Computed values

Q: What does r²SCAN+rVV10 give for a 4-atom platinum cluster on oxygen-covered Ru(0001) (1/4 monolayer, hcp hollows, 2×2) (unreacted with the surface) (remark: this method missed its lab check; a larger cell may hold a lower, longer shape; rests on an intact structure that is metastable against reacting with the surface; the slab's magnetism may be an artefact)?
A: The energy of the heaped or upright form less the flat-lying form is 0.73 eV.